When NaPuGe2Br8 in P2/m is calculated with r2SCAN+rVV10, the magnitude of the spin contribution to the plutonium magnetic moment in the presence of SOC is 4.62 Bohr magnetons and the total spin magnetization with SOC is 4.85 μB per formula unit. We ran r2SCAN on CaMg₂SbN in P4/mmm and found that its Sb 5s orbital occupancy per atom is 1.8, its centroid of the occupied Sb 5s PDOS (E_VBM = 0) is -9.20 eV, its Sb 5p orbital occupancy per atom is 4.9, its centroid of the occupied Sb 5p PDOS (E_VBM = 0) is -2.19 eV, its N 2p orbital occupancy per atom is 5.0 and its centroid of the occupied N 2p PDOS (E_VBM = 0) is -2.64 eV. When trirutile-type Li₂TiF₆ is calculated with r2SCAN shifted to the HSE06 gap, the direct absorption edge (α = 1 μm⁻¹) is 6.96 eV, the calculated absorption edge offset above E_g is 0.17 eV, the direct absorption edge (α = 10 μm⁻¹) is 7.19 eV, the α at 589 nm (direct transitions only) is 0.00 per μm and the η_max of an ideal 0.5 μm thick solar cell (direct transitions only) is 0.0 %. When Sc4CoAu3 in P4/mmm is calculated with r2SCAN, the 400–700 nm absorption cross section per volume of a sphere in water in the small-particle limit is 21 μm²/μm³ and the 700–1350 nm absorption cross section per volume of a sphere in water in the small-particle limit is 10 μm²/μm³. We ran r2SCAN on PbCu₂(TeO₃)₂Cl₂ in P2₁ and found that its effective mass of electrons is 8.10 m₀. When RbCd₃Br₇ in C2/m is calculated with r2SCAN+rVV10, the effective mass of electrons is 0.34 m₀. We ran r2SCAN+rVV10 on K₃AuSe₂ in R-3c and found that its energy spacing of the two uppermost valence bands is 0.00 eV. We ran r2SCAN on ScGeO in P4/nmm and found that its real dielectric function ε_1(633 nm) is -7.5 and its optical dielectric constant (imaginary part, 633 nm) is 19. We ran HSE06 on Ca(HSeO₃)₂·H₂O in P-1 and found that its calculated band gap E_g is 5.8 eV. We ran r2SCAN on LaIr₂Ge in I4₁/amd and found that its La 5d orbital occupancy per atom is 2.1, its lanthanum 5d band centre (filled states only, Fermi level at zero) is -2.90 eV, its La 4f orbital occupancy per atom is 0.2, its lanthanum 4f band centre (filled states only, Fermi level at zero) is -2.00 eV, its Ir 5d orbital occupancy per atom is 8.0 and its iridium 5d band centre (filled states only, Fermi level at zero) is -2.85 eV. When In₂HfI₂Br₄ in C2/m is calculated with r2SCAN+rVV10 shifted to the HSE06 gap, the direct absorption edge (α = 1 μm⁻¹) is 3.17 eV, the calculated absorption edge offset above E_g is 0.24 eV, the direct absorption edge (α = 10 μm⁻¹) is 3.39 eV, the α at 589 nm (direct transitions only) is 0.00 per μm and the η_max of an ideal 0.5 μm thick solar cell (direct transitions only) is 2.7 %. When rhombohedral alite (Ca₃SiO₅) is calculated with r2SCAN, the mean atoms-in-molecules (AIM) basin volume for Ca is 12.6 Å^3, the mean atoms-in-molecules (AIM) basin volume for Si is 2.8 Å^3 and the mean atoms-in-molecules (AIM) basin volume for O is 16.8 Å^3. We ran r2SCAN+rVV10 on Ti₂CTe₂ in P-3m1 and found that its Ti 3d orbital occupancy per atom is 2.8, its titanium 3d band centre (filled states only, Fermi level at zero) is -2.53 eV, its C 2p orbital occupancy per atom is 3.4, its carbon 2p band centre (filled states only, Fermi level at zero) is -3.35 eV, its Te 5s orbital occupancy per atom is 1.9 and its tellurium 5s band centre (filled states only, Fermi level at zero) is -11.47 eV. When Ag₂Au₆Zn in P4₂/mnm is calculated with r2SCAN, the lightness (L*) is 92, the a* value is -3, the CIELAB b* is 35 and the CIELAB chroma C* is 35. We ran r2SCAN on Ba3SrRu2O9 in C2/c and found that its effective mass of electrons is 4.10 m₀. When CoRhIr in P3m1 is calculated with r2SCAN, the Co–Ir nearest-neighbor distance is 2.58 Å and the Co–Rh nearest-neighbor distance is 2.58 Å. We ran r2SCAN on Ti5Pt in Cmmm and found that its resistivity–mean free path product along the worst axis is 27.0 ×10⁻¹⁶ Ω m². We ran r2SCAN on La2MgPt4Zn3 in P-4m2 and found that its E_form is -0.9 eV per atom. When NaNiAl₃Cl₁₂ in P2₁/c is calculated with r2SCAN+U+rVV10, the energy above the ground-state hull is 26 meV atom⁻¹ and the density is 2.17 g/cm^3. We ran r2SCAN+rVV10 on Fr2TlYI6 in Fm-3m and found that its Tl 6s orbital occupancy per atom is 1.9, its centroid of the occupied Tl 6s PDOS (E_VBM = 0) is -3.65 eV, its Tl 6p orbital occupancy per atom is 1.1, its Y 4d orbital occupancy per atom is 1.8, its I 5p orbital occupancy per atom is 5.4 and its centroid of the occupied I 5p PDOS (E_VBM = 0) is -1.39 eV. When YPaV₂O₈ in I-4m2 is calculated with r2SCAN, the m_n* parallel to the (001) plane is 14 m₀ and the m_e*[001] is 1.6 m₀. We ran r2SCAN on Ca₂Cu₃Si₅ in Ibam and found that its reflectivity for light of wavelength 450 nm is 52 %, its reflectivity for light of wavelength 550 nm is 51 %, its reflectivity for light of wavelength 633 nm is 50 % and its reflectivity for light of wavelength 650 nm is 49 %. We ran r2SCAN+rVV10 on K₂U₂TiTe₆ in C2/m and found that its titanium 3d band centre (filled states only, Fermi level at zero) is -1.95 eV, its Te 5s orbital occupancy per atom is 1.7, its tellurium 5s band centre (filled states only, Fermi level at zero) is -11.00 eV, its Te 5p orbital occupancy per atom is 4.6 and its tellurium 5p band centre (filled states only, Fermi level at zero) is -2.62 eV. When Ti₂Mn₂RhIrSi₂ in P-4m2 is calculated with r2SCAN, the Ir 5d orbital occupancy per atom is 8.0, the centroid of the occupied Ir 5d PDOS (E_VBM = 0) is -4.26 eV, the Si 3p orbital occupancy per atom is 3.0 and the centroid of the occupied Si 3p PDOS (E_VBM = 0) is -4.73 eV.